Computed values

crystal & symmetry & system & functional & remark & result \\
\hline
clean amorphous InGaZnO$_{4}$ surface & - & Cl atom (bonded to Ga) of intact adsorbed GaCl3, surface coverage 0.86 nm⁻² & r²SCAN ΔSCF on r²SCAN+rVV10 geometries & its lab check passed, but had no case like this; one small patch, and a learned potential made the glass; partly dissociated, with a bond stretched by over 18% & core-level Cl 2p3/2 binding energy (from the vacuum level of the adsorbate-free surface, calibrated to one measured line) 204.30 eV \\
Si(100)-(2×1) surface with every dimer terminated by one H per atom, loaded with 1.7 HCl/nm² & - & removal of one surface atom as SiH2(g), 1.18 nm² slab cell & HSE06//r²SCAN+rVV10 & not checked against measurements; a rebuilt layer, which a real surface needn't reach; an upper bound & removal energy (at the easiest site found, with any ligands taken from the surface) 4.57 eV \\
bare Cu(111) slab & - & reaction PhSH → SH* + C6H5* (PhSH = benzenethiol), in-plane cell area 0.88 nm² & r²SCAN+rVV10 & this method missed its lab check on barriers & activation barrier (from the adsorbed state) 0.99 eV; transition-state energy (relative to the separated reactants) -0.18 eV \\
gas-phase dissociative ionization e⁻ + ZnH(SMe) → ZnH⁺ + SMe + 2 e⁻ & - & - & ωB97M-V//ωB97X-D3(BJ) & not checked against measurements & thermochemical threshold energy at 0 K 11.17 eV \\
amorphous HfO2 with 6.7 OH per nm² & - & reaction [C4H4N]* + Hf(NMe2)4 → NMe2* + [C4H4N]Hf(NMe2)3 (Hf(NMe2)4 = tetrakis(dimethylamido)hafnium) at a full inhibitor layer of pyrrole (bound by pyrrole + OH* → C4H4N* + H2O; 3.3 per nm²), less one molecule per cell,, 1.19 nm² cell, gas at 10 Pa & transition-state theory on HSE06-D3(BJ)//r²SCAN+rVV10 & not checked against measurements; from a constrained structure, not a true saddle; one patch of a glass that a learned potential made; the products lie above the transition state; with estimated vibrations & log10 of the rate constant of the reaction from the adsorbed state in s⁻¹ (250 °C) -2.3 \\
gas-phase reaction Ti(NHtBu)(OMe)3 → Ti(NH2)(OMe)3 + Me2C=CH2 & - & - & PBE0-D3(BJ) & - & magnitude of the transition state's imaginary frequency 842 cm-1; C-H distance in the transition state (breaking bond) 1.737 Å; N-C distance in the transition state (breaking bond) 1.590 Å; N-H distance in the transition state (forming bond) 1.121 Å \\
hydroxylated monoclinic ZrO2(-111), with 4.5 bridging OH per nm² & - & band of the O-H stretch of OH bonded to two Zr (one mode per cell) at the reacting site before the step O-H* + SiMe3(NMe2) → O-SiMe3* + HNMe2, 1.3 nm² cell & DFT-PBEsol & such values missed their lab check in r2SCAN+rVV10 & harmonic wavenumber 3668 cm-1 \\
methylated a-SiO$_{2}$ representing SiOCH, with surface densities of 2.8 nm⁻² for Si-CH$_{3}$ and 1.4 nm⁻² for OH & - & reaction O-H* + Ru(tmm)(CO)3 → O-Ru(CO)3(tmm·H)* (Ru(tmm)(CO)3 = tricarbonyl(trimethylenemethane)ruthenium) at a full inhibitor layer of (dimethylamino)trimethylsilane (bound by SiMe3(NMe2) + H* → SiC3H9* + C2H7N; 0.7 per nm²), in-plane cell area 1.45 nm² & r²SCAN+rVV10 & one patch of a glass that a learned potential made; the slab may have a lower form & reacting H-C distance at the transition state 1.50 Å; reacting Ru-O distance at the transition state 2.28 Å; reacting O-H distance at the transition state 1.14 Å; reacting Ru-C distance at the transition state 3.34 Å \\
gaseous Ru(tBu-dad) & - & name: (1,4-di-tert-butyl-1,4-diazabutadiene)ruthenium & ωB97M-V//ωB97X-D3(BJ) & - & Ru 4d share of the extra electron's orbital in the relaxed anion 84 %; C 2p share of the extra electron's orbital in the relaxed anion 7 %; Ru 5s share of the extra electron's orbital in the relaxed anion 4 %; N 2p share of the extra electron's orbital in the relaxed anion 4 %; root-mean-square radius of the extra electron's orbital in the relaxed anion 1.4 Å \\
reaction H$_{2}$O* + Cl* → HCl* + OH* on the Ni(111) surface & - & - & RPBE//rev-vdW-DF2 & not checked against measurements & reaction energy (each species adsorbed separately) 1.24 eV \\
hexagonal SiC (4H, P6₃mc) containing 7.6×10²⁰ Al atoms/cm³ in place of 1.56% of the C atoms & - & neutral dopant in a periodic supercell, hexagonal site with 4 Si neighbors, undoped r2SCAN lattice parameters, 3m site symmetry, without SOC & TASK on r²SCAN geometries & not checked against measurements; another form is close in energy, and other methods may prefer it; one dopant per cell can't show mixed charge states & number of free carriers per dopant in the host's bands 0.00 \\
thermal ALD of Ru on Ru(0001) from Ru(CH3)Cp(CO)2, then O2, then CH3OH & - & doses: 10 Pa for 2 s then 100 Pa for 10 s then 100 Pa for 10 s, with 5 s purges & a mean-field microkinetic model on r²SCAN+rVV10//rev-vdW-DF2 (worse than guessing on published processes) & this model missed its lab check; the model has no sink for the precursor's carbon, so any that stays limits growth & lowest temperature of the ALD window (scanned from 50 to 400 °C) 225 °C \\
HfCp(NMe2)3 adsorbed on bare TiN(111), ending in Ti & - & coverage 0.68 per nm², intact & r²SCAN+rVV10 & partly dissociated, with a bond stretched by over 18%; the slab's magnetism is unchecked; the slab's magnetism is probably much exaggerated; at best metastable, as a reacted form is lower in r2SCAN+rVV10 & deformation energy of the surface 0.08 eV; deformation energy of the adsorbate 4.86 eV; interaction energy of the deformed adsorbate and surface -8.33 eV; nonlocal dispersion term of the adsorption energy -0.90 eV \\
gas-phase dissociative ionization e⁻ + BCl2(NEtMe) → BCl(NEtMe) + Cl⁺ + 2 e⁻ & - & - & B2GP-PLYP-D3(BJ)//ωB97X-D3(BJ) & not checked against measurements & thermochemical threshold energy at 0 K 17.97 eV \\
gaseous aniline & - & C atom (bonded to N and 2 C), isolated molecule & r²SCAN+rVV10 & - & bond length C-N 1.39 Å; bond length C-C 1.40 Å \\
NiAl (nickel monoaluminide) & Pm-3m & Ga diffusion by exchange with a vacancy, substitutional on the Ni site, paired with V_Ni & DFT-r2SCAN & - & Bader charge of Ga (in the lowest state) -1.21 e; magnetic moment of Ga (in the lowest state) 0.0 μB; relaxation volume (in the lowest state) 3.3 Å³; shortest Ga-Al distance (in the lowest state) 2.56 Å; shortest Ga-Ni distance (in the lowest state) 2.78 Å \\
gaseous Mo(O)H & - & name: hydridooxomolybdenum & CCSD(T)//ωB97X-D3(BJ) & not checked against measurements & vertical ionization energy 7.98 eV; adiabatic ionization energy 7.83 eV; vertical electron affinity 1.14 eV \\
wurtzite zinc(II) oxide & P6$_{3}$mc & V$_\text{Zn}$-H$_\text{i}$ pair, charge -1, Cs symmetry, local vibrational mode: the 5th highest of 5 found about its light atoms, mostly of atoms other than the defect's H, in a phonon gap & DFT-r2SCAN & its lab check passed, but had no case like this; further local modes may be missing & isotope shift of the harmonic wavenumber (D in place of the defect's H) -5.7 cm-1; harmonic H/D wavenumber ratio (D in place of the defect's H) 1.017; isotope shift of the harmonic wavenumber (¹⁸O in place of ¹⁶O at an O 0.98 Å from the defect's H) -11.5 cm-1 \\
gas-phase reaction ReBr4 → ReBr3 + Br & - & - & r²SCAN-D4//PBE0-D3(BJ) & a ground state's spin is unsure & bond dissociation enthalpy at 298 K 276.4 kJ/mol \\
initially bare MgO(100), after adsorbing 2.8 HCl per nm² & - & 1.41 nm² cell & HSE06//r²SCAN+rVV10 & a rebuilt layer, which a real surface needn't reach & shift of the vacuum level from the unmodified surface (against the potential deep in the slab) 1.70 eV \\
reaction CH$_{2}$CHC(O)CHCHCCH* + O* → CHCHC(O)CHCHCCH* + OH* on the Mo(110) surface & - & - & non-spin-polarized r²SCAN+rVV10//rev-vdW-DF2 & the same calculation in rev-vdW-DF2 missed its lab check; these minima needn't be the lowest & forward barrier from the local minimum just before the transition state 1.259 eV; reverse barrier from the local minimum just after the transition state 0.394 eV \\
amorphous oxide with a metal composition of In:Ga:Zn = 1:2:1 & - & O atom (bonded to 2 In and 1 Ga; 2.96 Å from the defect) at an O vacancy (charge 0; the missing O was bonded to 1 In and 2 Ga; nearest metals In at 1.6 Å, Ga at 1.7 Å, Ga at 2.1 Å, Ga at 3.5 Å and Ga at 3.7 Å) & LAK on r²SCAN geometries & such values missed their lab check; a learned potential made the glass & quadrupole coupling C_Q of ¹⁷O 4.64 MHz \\
solid W(C4H7)(C5H5)(CO)2 (C4H7 has SMILES C=C([CH2-])C) & - & molecular crystal, space group P21/c, 4 formula units per primitive cell, hypothetical packing copied from the Cr analogue & rev-vdW-DF2 & - & mean W-C bond length 2.261 Å; shortest intermolecular O-H contact 2.32 Å; shortest intermolecular C-H contact 2.64 Å; shortest intermolecular C-C contact 3.40 Å \\
Ta (tantalum metal) & Im-3m & self-supporting film (orientation (110), thickness 0.23 nm), conduction along [001] at 300 K, thickness of 1 atomic plane & PBEsol on rescaled r²SCAN geometries & not checked against measurements & ballistic conductance per width (Fermi level shifted by -0.2 eV) 8.30 G₀/nm; ballistic conductance per width (Fermi level shifted by -0.1 eV) 8.09 G₀/nm; ballistic conductance per width (Fermi level shifted by +0.1 eV) 8.09 G₀/nm; ballistic conductance per width (Fermi level shifted by +0.2 eV) 8.08 G₀/nm \\